{"formula": "Ag2CoSe2", "sg": "Ibam", "xc": "r2SCAN", "lead of parallel spins over the best other order [meV per magnetic atom]": -96}
{"formula": "Y2NiFeO6", "sg": "P2_1/c", "xc": "r2SCAN", "lead of parallel spins over the best other order [meV per magnetic atom]": -31}
{"formula": "Cr2F5 (dichromium pentafluoride)", "sg": "P-1", "xc": "r2SCAN+U", "lead of parallel spins over the best other order [meV per magnetic atom]": -72}
{"formula": "RuIrVO6", "sg": "P4_2nm", "xc": "r2SCAN", "lead of parallel spins over the best other order [meV per magnetic atom]": 27}